Simulation summary

| Crystal | System | Functional | Shortest oxygen–tungsten distance, from the molecule to the surface [Å] | net charge of the adsorbed molecule by Bader charge analysis [e] |
|---|---|---|---|---|
| clean W(110) | H2O adsorbed on a full inhibitor layer of 2,2,6,6-tetramethyl-3,5-heptanedione (enol) (bound by Hthd → C11H19O2* + ½ H2; 1.3 per nm²), lateral cell area: 1.48 nm² | r2SCAN+rVV10 | 2.36 | -0.03 |